AlBaSn3SrZn4 (I2_12_12_1) by PBEsol -> V/N 23.2 Å^3/atom
Mn2Ni10Al3Ga (Amm2) by MACE-MPA-0 (machine-learned potential) -> V/N 11.8 Å^3/atom
Co3MoNb3 (P6mm) by PET-OMat-S (machine-learned potential) -> V/N 14.4 Å^3/atom
H4Ra4STe (Cmmm) by r2SCAN0 -> V/N 27.4 Å^3/atom
AlBCr (P2/m) by PET-OMat-S (machine-learned potential) -> V/N 11.7 Å^3/atom
ordered Hf0.8Ti0.2Zn (P4/mmm) by PET-OMAD-S (machine-learned potential) -> V/N 16.9 Å^3/atom
Cu3NaS2Se2Zr (Cmm2) by LDA -> V/N 20.6 Å^3/atom
CsCl-type CaCd by PBEsol -> V/N 26.8 Å^3/atom